crystal & method & remark & result \\
\hline
β-In0.5Al0.5GaO3/β-Al0.25In0.5Ga1.25O3 heterojunction, (010) orientation, at the in-plane lattice constant of β-In0.25Ga1.75O3 & a dielectric-dependent hybrid + SOC & this method failed a lab check: barrier for holes & valence-band offset (first layer minus the second layer) 0.046 eV \\
Ag0.5Na0.5NbO3/PbTiO3 heterojunction, (001) orientation, at the in-plane lattice constant of SrTiO3 & a dielectric-dependent hybrid + SOC & - & valence-band offset (first layer minus the second layer) -0.404 eV; calculated bandgap of the first layer 2.487 eV; calculated bandgap of the second layer 2.410 eV \\